Simulation summary

1. CsPrS2 (space group R-3m, no. 166): r2SCAN+rVV10 in-plane (ab) hole effective mass 0.78 m₀, hole effective mass along [001] 3.7 m₀
2. KLa2GaO5 (space group I4/mcm): DFT-r2SCAN in-plane (ab) hole effective mass 2.0 m₀, hole effective mass along [001] 2.0 m₀
3. C16H23N3O6 (space group P1, no. 1): r2SCAN+rVV10 hole effective mass at 12 degrees from the crystallographic a direction 3.6 m₀, hole effective mass at 14° from the normal to the ac plane 8.8 m₀
4. Tl2WI2Cl4 (space group C2/m, no. 12): r2SCAN+U+rVV10 hole eff. mass (2° from c) 0.43 m₀, b-axis hole effective mass 4.0 m₀, mh at 2° to the (100) plane normal 12 m₀
5. Rb2Ag2MgCl6 (space group R-3m, no. 166): r2SCAN+rVV10 in-plane (ab) hole effective mass 1.8 m₀
6. Li2NiSnO4 (space group I-4m2): r2SCAN+U in-plane (ab) hole effective mass 1.0 m₀, hole effective mass along [001] 13 m₀
7. NaAs4O6Br (space group Pnma, no. 62): r2SCAN+rVV10 b-axis hole effective mass 1.0 m₀, hole effective mass along [001] 1.9 m₀, m*h,a 5.9 m₀
8. C18H16FNO (space group P21, no. 4): r2SCAN+rVV10 b-axis hole effective mass 11 m₀, m*h,a 19 m₀